Ge2SSe (Pmc21), sheet, 1 layer | rev-vdW-DF2 | energy of cleavage: 0.51 J m-2
Janus SnSSe, two-dimensional crystal, 3 layers | PBE+D3(BJ) | energy of cleavage: 0.36 J m-2
Sn2SSe (Amm2), sheet, 2 layers | rev-vdW-DF2 | energy of cleavage: 0.49 J m-2
As₂SSe₂ (Cm, No. 8), two-dimensional crystal, 2 layers | MACE-MPA-0+D3(BJ) (machine-learned potential) | energy of cleavage: 0.35 J m-2
AgBiOCl₂ (Cmcm, No. 63), two-dimensional crystal, 1 layer | r2SCAN+D3(BJ) | energy of cleavage: 0.95 J m-2
graphite (C) (P6₃/mmc, No. 194), two-dimensional crystal, 2 layers | optB88-vdW (remark: doubtful) | energy of cleavage: 0.50 J m-2
BiSbTe₃ (R3m, No. 160), two-dimensional crystal, 1 layer | PET-OMAD-S+D3(BJ) (machine-learned potential) | energy of cleavage: 0.76 J m-2
WTiMoS6 (Cm), sheet, 2 layers | PBE+D3(BJ) | energy of cleavage: 0.59 J m-2